Simulation summary

the transition state of the gas-phase reaction HfCl4 + Si(OH)3(Si(OH)3) → Hf(Si(OH)3)Cl3 + SiCl(OH)3 (singlet path; second reactant: a molecular model of an oxygen vacancy, which is an Si-Si bond; surface modeled: silica) was studied in ωB97X-D3(BJ) (remark: another of the model's groups binds in the highest saddle, which may lie too low), where its magnitude of the imaginary frequency equals 37 cm-1, its Hf-O distance (additional bond between the two reactants) equals 2.28 Å, its Hf-O Mayer bond order (additional bond between the two reactants) equals 0.36 and its total Hirshfeld charge on the first reactant's atoms equals -0.27 e.

the gas-phase protonolysis TS for Hf(CH3O)3F + CH3OH → Hf(CH3O)4 + HF (on the singlet surface) was studied in ωB97X-D3(BJ), where its magnitude of the imaginary frequency equals 94 cm-1 and its total Hirshfeld charge on the first reactant's atoms equals -0.01 e.

the transition state of the gas-phase protolysis MoHCp(CO)3 + CH3OH → MoH(CH3O)(CO)3 + CpH (on the singlet surface) was studied in ωB97X-V, where its magnitude of the imaginary frequency equals 985 cm-1 and its total Hirshfeld charge on the first reactant's atoms equals 0.05 e.

Within ωB97X-D3(BJ), the gas-phase protonolysis TS for RuCl3F + HF → RuCl2F2 + HCl (quintet path) is found to have a magnitude of the imaginary frequency of 698 cm-1, a total Hirshfeld charge on the first reactant's atoms of 0.07 e and a net spin population on the first reactant's atoms of 3.94.

Within ωB97X-D3(BJ), the transition state of the gas-phase reaction MoH2Cp2 + SiF(OH)(OSiH3)2 → MoH(OSiF(OSiH3)2)Cp2 + H2 (singlet path; second reactant: a molecular model of a silanol beside a fluoride; surface modeled: silica) is found to have a magnitude of the imaginary frequency of 588 cm-1, a Mo-H distance (additional bond between the two reactants) of 2.38 Å, a Mo-H Mayer bond order (additional bond between the two reactants) of 0.18 and a total Hirshfeld charge on the first reactant's atoms of 0.62 e.

the transition state of the gas-phase protolysis MoO2(acac)2 + H2O2 → MoO2(acac)(OOH) + Hacac (singlet path; Hacac: acetylacetone (enol), acac: acetylacetonate) was studied in ωB97X-D3(BJ), where its magnitude of the imaginary frequency equals 440 cm-1 and its total Hirshfeld charge on the first reactant's atoms equals 0.01 e.

the transition state of the gas-phase ligand exchange Ir(acac)(cod) + BCl3 → Ir(cod)Cl + BCl2OC(CH3)(CHC(CH3)(O)) (singlet path, step 1 of 2; acac: acetylacetonate, cod: 1,5-cyclooctadiene) was studied in ωB97X-D3(BJ), where its magnitude of the imaginary frequency equals 239 cm-1 and its total Hirshfeld charge on the first reactant's atoms equals 0.11 e.

Within ωB97X-D3(BJ), the transition state of the gas-phase protolysis NiCp2 + CH3SH → Ni(CH3S)Cp + CpH (triplet PES) is found to have a magnitude of the imaginary frequency of 947 cm-1, a total Hirshfeld charge on the first reactant's atoms of 0.05 e and a net spin population on the first reactant's atoms of 1.90.

the transition state of the gas-phase abstraction W((CH3)3CN)2(N(CH3)2)2 + CH3 → W((CH3)3CN)2(CH3NCH2)(N(CH3)2) + CH4 (doublet path) was studied in ωB97X-D3(BJ), where its magnitude of the imaginary frequency equals 1513 cm-1, its total Hirshfeld charge on the first reactant's atoms equals 0.05 e and its net spin population on the first reactant's atoms equals 0.45.

Within ωB97X-D3(BJ), the transition state of the gas-phase protolysis Nb((CH3)3CN)(N(CH3)2)3 + H2O2 → Nb((CH3)3CN)(N(CH3)2)2(OOH) + HN(CH3)2 (on the singlet surface) is found to have a magnitude of the imaginary frequency of 510 cm-1 and a total Hirshfeld charge on the first reactant's atoms of 0.17 e.

the TS of the oxidative addition W(CO)5(g) + HBr(g) → WHBr(CO)5(g) (S = 0 pathway, step 2 of 2) was studied in ωB97X-D3(BJ), where its magnitude of the imaginary frequency equals 428 cm-1 and its total Hirshfeld charge on the first reactant's atoms equals 0.06 e.

the transition state of the gas-phase protolysis Rh(C2H4)2Cp + CH3SH → Rh(C2H4)2(CH3S) + CpH (on the singlet surface) was studied in ωB97X-D3(BJ), where its magnitude of the imaginary frequency equals 1035 cm-1 and its total Hirshfeld charge on the first reactant's atoms equals 0.02 e.

the transition state of the gas-phase protolysis MoO2I2 + (CH3)3CNH2 → MoO2((CH3)3CNH)I + HI (on the singlet surface) was studied in ωB97X-D3(BJ), where its magnitude of the imaginary frequency equals 907 cm-1 and its total Hirshfeld charge on the first reactant's atoms equals -0.18 e.

the second transition state in the aqueous cleavage of the Ti-N bond of Ti(NH2)3-NHTi(NH2)3 (a cluster model of a nitrogen-rich nitride of Ti) by H2O2 (keeping its O-O bond) (3 further explicit waters, etchant at 1 mol/L, a path on which the metal first binds the new group; at this point: H transfer) was studied in B3LYP-D4/C-PCM, where its magnitude of the imaginary frequency equals 954 cm-1.

the transition state of the gas-phase ligand exchange Sb(N(CH3)2)3 + SiH2Cl2 → Sb(N(CH3)2)2Cl + SiH2ClN(CH3)2 (on the singlet surface) was studied in ωB97X-D3(BJ), where its magnitude of the imaginary frequency equals 150 cm-1 and its total Hirshfeld charge on the first reactant's atoms equals 0.25 e.

the gas-phase protonolysis TS for Mo(CH2CHCH2)4 + HI → Mo(CH2CHCH2)3I + CH3CHCH2 (S = 0 pathway, step 1 of 2) was studied in ωB97X-D3(BJ), where its magnitude of the imaginary frequency equals 839 cm-1 and its total Hirshfeld charge on the first reactant's atoms equals 0.41 e.